DFT results

r²SCAN predicts that Ta6VFe5 [Cmmm] has a bandgap calculated with spin–orbit coupling (SOC) of 0.00 eV. r²SCAN gives Hf3CuSi3 [C2/m] a bandgap calculated with spin–orbit coupling (SOC) of 0.00 eV. r²SCAN+rVV10 predicts that SiTe3 [Pnma] has a bandgap calculated with spin–orbit coupling (SOC) of 0.00 eV. r²SCAN+rVV10 predicts that SrLa2Te3 [P-3m1] has a bandgap calculated with spin–orbit coupling (SOC) of 0.00 eV. r²SCAN gives Ca2FeIr4Ge3 [P-4m2] a bandgap calculated with spin–orbit coupling (SOC) of 0.00 eV. HSE06 predicts that Zr2InSb3 [P-4m2] has a bandgap calculated with spin–orbit coupling (SOC) of 0.00 eV. HSE06 gives Ge2TaNbS4 [P-6m2] a bandgap calculated with spin–orbit coupling (SOC) of 0.00 eV. r²SCAN gives La6SbO12 [R-3] a bandgap calculated with spin–orbit coupling (SOC) of 0.00 eV.